Ag3PO4 (#37) was studied in HSE06 hybrid DFT, where its calculated band gap equals 1.85 eV.
Within r2SCAN+U, szomolnokite (FeSO4·H2O) is found to have a calculated band gap of 3.67 eV.
Within r2SCAN+rVV10, Ba(OH)F·H2O (#6) is found to have a calculated band gap of 5.29 eV.
Within HSE06 with spin-orbit coupling, YAg2BiSe4 (#166) is found to have a calculated band gap of 0.65 eV.
Within HSE06 hybrid DFT, wurtzite-derived orthorhombic ZnSnN2 (#33) is found to have a calculated band gap of 1.33 eV.
Within HSE06 hybrid DFT, Cu2TaPN4 (Pc) is found to have a calculated band gap of 2.65 eV.
Within r2SCAN meta-GGA, TaTc2Si (#225) is found to have a calculated band gap of 0.00 eV.
Within HSE06 hybrid DFT, KPdRhF6 (#99) is found to have a calculated band gap of 0.00 eV.
Within HSE06 hybrid DFT, K4BeSb2 (#166) is found to have a calculated band gap of 1.62 eV.
TmOI (#129) was studied in GGA-PBE (remark: 4f levels left out), where its calculated band gap equals 3.41 eV.
CsBi2F7 (C2/c) was studied in HSE06 hybrid DFT, where its calculated band gap equals 6.42 eV.
Within r2SCAN meta-GGA, LaCm3O6 (#156) is found to have a calculated band gap of 3.06 eV.
Cs4SnSeCl4 (#12) was studied in r2SCAN+rVV10, where its calculated band gap equals 2.00 eV.
TmCuTeS (#14) was studied in HSE06 hybrid DFT (remark: 4f levels left out), where its calculated band gap equals 1.16 eV.
Within HSE06 hybrid DFT, PtBrCl (Pmn21) is found to have a calculated band gap of 2.21 eV.
Eu2Ge (Pnma) was studied in GGA-PBE, where its calculated band gap equals 0.00 eV.